DFT results

Calculations on a neutral O-site vacancy in Sc3AuO (I4/mcm) (30 atoms per supercell) with hybrid DFT (HSE06) yield a mean density of states in a window of roughly ±0.4 eV centred on EF of 0.237 states/eV per atom.